DFT results

Within r2SCAN, Sc5RuS4 [I4/m] is found to have a theoretical density of 4.08 g/cm3, a decomposition energy ΔEd (compound minus competing phases) of 133 meV atom⁻¹, a cohesive energy per atom of 5.50 eV/atom and a density of states at the Fermi level of 0.63 per eV per atom.